{"formula": "SnGe2C5", "sg": "R3m", "xc": "GFN1-xTB (tight binding)", "lowest zone-center optical phonon frequency (negative if imaginary) [1/cm]": 73.30}
{"formula": "NiAs-type NbS", "sg": "P63/mmc", "xc": "HISS", "lowest zone-center optical phonon frequency (negative if imaginary) [1/cm]": 160.5}
{"formula": "CuCaTeF", "sg": "P4/nmm", "case": "biaxially strained by -0.75% in the (001) plane", "xc": "PBEsol", "lowest zone-center optical phonon frequency (negative if imaginary) [1/cm]": 48.52}
{"formula": "GaHg2AgTe4", "sg": "I-42m", "xc": "r²SCAN", "lowest zone-center optical phonon frequency (negative if imaginary) [1/cm]": 22.09}